compound, system, functional, remark, result
amorphous HfO₂ with 6.7 OH groups/nm², "O atom (in CH3O3S; bonded to S) of reacted MeSO3H (split into CH3O3S (on Hf) and H (on O)), areal coverage of 0.84 per square nanometer", r2SCAN+rVV10, "one small patch, and a learned potential made the glass; other products may be lower", O-S bond distance 1.45 angstrom; z coordinate relative to the highest non-hydrogen atom of the slab without adsorbate -0.6 angstrom
clean Ru(0001) surface, "O atom (in CH3O2S; bonded to S, and to Ru of the surface; one of 2 alike) of reacted MeSO3H (split into CH3O2S (on Ru) and OH (on Ru)), areal coverage of 0.99 per square nanometer", r2SCAN+rVV10, other products may be lower, O-S bond distance 1.52 angstrom; adsorbate–surface O–Ru bond length 2.19 angstrom; z coordinate relative to the highest non-hydrogen atom of the slab without adsorbate 2.2 angstrom
"dimerized Si(100) (2×1) with a monolayer of H, one on each dimer atom", "O atom (in ClOS; bonded to S, and to Si of the surface) of reacted SOCl2 (split into ClOS (on Si) and Cl (on Si)), areal coverage of 0.85 per square nanometer", r2SCAN+rVV10, other products may be lower, O-S bond distance 1.63 angstrom; adsorbate–surface O–Si bond length 1.69 angstrom; z coordinate relative to the highest non-hydrogen atom of the slab without adsorbate 1.5 angstrom
clean Ir(111) surface, "O atom (bonded to S, and to Ir of the surface) of intact adsorbed SO2, areal coverage of 0.98 per square nanometer", r2SCAN+rVV10, -, O-S bond distance 1.54 angstrom; adsorbate–surface O–Ir bond length 2.14 angstrom; z coordinate relative to the highest non-hydrogen atom of the slab without adsorbate 2.1 angstrom